Computed values

[DFT (PBE)] delta′-Ti2N: D(E) averaged from about 0.2 eV below to about 0.2 eV above EF = 0.419 states/eV per atom